Simulation summary

ferroelectric orthorhombic hafnium dioxide, Ta-Al pair (Ta<sub>Hf</sub>–Al<sub>Hf</sub>), charge +1, spin 1/2, about C1 symmetry, nucleus: O with 1 Al at 1.95 Å and 2 Hf at 2.33 to 2.46 Å, with the most spin / HSE06 (remark: the electron may be partly the host's own) / ¹⁷O HFC principal value A<sub>ii</sub> (lowest in magnitude): 70.0 MHz / intermediate-magnitude principal value of the ¹⁷O hyperfine tensor: 70.3 MHz / oxygen-17 hyperfine interaction tensor eigenvalue farthest from zero: -288 MHz / A<sub>iso</sub>^core(¹⁷O): 102 MHz